Simulation summary

A 2D slab of ordered In₀.₅Ga₀.₅Te (two layers, turned 180°, Te over In) was studied in DFT-LDA (remark: doubtful), where its EA equals 4.45 eV.